When the reaction [C5H4N]* + RuCp2 → C5H5* + [C5H4N]Ru(C5H5)* (RuCp2 = bis(cyclopentadienyl)ruthenium) at a full inhibitor layer of pyridine (bound by pyridine → C5H4N* + ½ H2; 4.5 per nm²), less one molecule per cell, on clean TiN (100) facet (1.78 nm² slab cell, gas phase at 10 Pa) is calculated with transition-state theory on r2SCAN+rVV10 (remark: not checked against measurements; a structure isn't fully relaxed; from a constrained structure, not a true saddle; the final products' energy is unknown; with estimated vibrations), the log10 of the net turnover frequency in s⁻¹ at 150 °C, neglecting competing reactions is -71.8, the log10 of the net turnover frequency in s⁻¹ at 250 °C, neglecting competing reactions is -58.0 and the log10 of the net turnover frequency in s⁻¹ at 350 °C, neglecting competing reactions is -48.6.